Within rev-vdW-DF2 with HSE06 band edges, Sb_Ga in Ga7AlAs8 (space group F-43m) (an ordered alloy, on the 4a site with 4 As neighbours at a mean 2.46 Å, with the pure elements as reservoirs) (remark: not checked against measurements) is found to have a formation energy (EF = Eg/2) of 2.32 eV and an energetically most favorable charge state, Fermi level halfway between VBM and CBM of 1 e.